formula	space group	case	theory	E_vac − EF [eV]
monoclinic Ti3GaC	C2/m, no. 12	(110)-oriented surface, film thickness 8.9 Å	DFT-r2SCAN	3.0